PBEsol ΔSCF on r2SCAN+rVV10 geometries gives an F atom (bonded to Si of the surface; F-surface Si 1.58 Å; one of 2 alike) of the adsorbed product of the step WF5* → WF4* + F* (earlier: WF6 dissociates at its bond to F) on pristine β-Si₃N₄(0001) (coverage 0.67 × 10¹⁴ cm⁻²) (remark: its lab check passed, but had no case like this; the surface is metastable, as it has a lower form; the product may have lower forms) a F 1s core ionization energy (relative to the vacuum level of the surface with no adsorbate, calibrated using one experimental peak) of 691.55 eV. r2SCAN ΔSCF on r2SCAN+rVV10 geometries predicts that an F atom (bonded to B, and to Hf of the surface) of intact adsorbed BF3 on fluorinated monoclinic HfO₂(-111) surface (18.3 F/nm²) (coverage 0.76 × 10¹⁴ cm⁻²) (remark: its lab check passed, but had no case like this; the surface is metastable, as it has a lower form; a bond of the surface opens) has a F 1s core ionization energy (relative to the vacuum level of the surface with no adsorbate, calibrated using one experimental peak) of 693.39 eV. r2SCAN ΔSCF on r2SCAN+rVV10 geometries gives an F atom (bonded to H, and to Ti of the surface; donating an H bond to O) of intact adsorbed HF on bare anatase TiO2(101) (coverage 0.86 per nm²) (remark: its lab check passed, but had no case like this) a F 1s core ionization energy (relative to the vacuum level of the surface with no adsorbate, calibrated using one experimental peak) of 692.54 eV. PBEsol ΔSCF on r2SCAN+rVV10 geometries gives an F atom (bonded to Si of the surface; F-surface Si 1.61 Å) of reacted F2 (split into 2 × F (on Si)) on Si0.5Ge0.5(100)-(2×1), with one Cl on each dimer atom (coverage 0.82 per nm²) (remark: one random arrangement of the alloy; other products may be lower) a F 1s core ionization energy (relative to the vacuum level of the surface with no adsorbate, calibrated using one experimental peak) of 691.08 eV.